{"compound": "tetragonal Zr4AuGa", "space_group": "P4/mcc", "system": "neutral Ga interstitial (Ga_{i}), 24-atom cell, from the pure elements", "method": "r²SCAN", "formation energy [eV]": 1.3}
{"compound": "tetragonal Sr2Ag3AlSn4", "space_group": "P-4m2", "system": "neutral Sn vacancy (V_{Sn}) (site 3 of 3), 30-atom cell, from the pure elements", "method": "GGA-PBEsol", "formation energy [eV]": 1.6}
{"compound": "rhombohedral Cu3TaS3Te", "space_group": "R3m", "system": "neutral O interstitial (O_{i}), 32-atom cell, from the pure elements", "method": "r2SCAN+D3(BJ)-ATM", "remark": "doubtful: it includes the strain energy of another functional's geometry", "formation energy [eV]": -0.8}
{"compound": "triclinic Nb10Ga3Sn3", "space_group": "P1", "system": "neutral H interstitial (H_{i}), 32-atom cell, from the pure elements", "method": "GGA-PBEsol", "formation energy [eV]": -0.5}
{"compound": "tetragonal La2AgBi", "space_group": "P4/mmm", "system": "neutral Ag-on-La antisite (Ag_{La}), 32-atom cell, from the pure elements", "method": "HSE", "remark": "doubtful: it includes the strain energy of another functional's geometry", "formation energy [eV]": 1.2}
{"compound": "tetragonal ScRhCuSi2", "space_group": "I-4m2", "system": "neutral Si-on-Rh antisite (Si_{Rh}), 25-atom cell, from the pure elements", "method": "r²SCAN", "formation energy [eV]": 2.0}
{"compound": "Pt9CuZn2", "space_group": "P4/mmm", "system": "neutral Pt vacancy (site 1 of 4), 48-atom cell, from the pure elements", "method": "GGA-PBEsol", "remark": "doubtful", "formation energy [eV]": 1.8}
{"compound": "tetragonal La2Rh3ZnGe4", "space_group": "P-4m2", "system": "neutral Zn-on-Rh antisite (Zn_{Rh}) (4-fold site), 30-atom cell, from the pure elements", "method": "r2SCAN+D3(BJ)-ATM", "remark": "doubtful: it includes the strain energy of another functional's geometry", "formation energy [eV]": 0.3}
{"compound": "tetragonal Sr2AuAl7", "space_group": "P4mm", "system": "neutral Au interstitial (Au_{i}), 40-atom cell, from the pure elements", "method": "AM05", "remark": "doubtful: it includes the strain energy of another functional's geometry", "formation energy [eV]": 0.9}
{"compound": "monoclinic Na2LaBiTe4", "space_group": "P2/m", "system": "neutral Bi interstitial (Bi_{i}), 32-atom cell, from the pure elements", "method": "GGA-PBEsol", "formation energy [eV]": 2.2}
{"compound": "trigonal MgInVCl6", "space_group": "P312", "system": "neutral vanadium interstitial, 27-atom cell, from the pure elements", "method": "LDA", "remark": "doubtful: it includes the strain energy of another functional's geometry", "formation energy [eV]": -0.3}
{"compound": "monoclinic Ga5Al2As6Sb", "space_group": "Cm", "system": "neutral Sb-on-As antisite (Sb_{As}) (site 6 of 6), 42-atom cell, from the pure elements", "method": "r²SCAN", "formation energy [eV]": 0.6}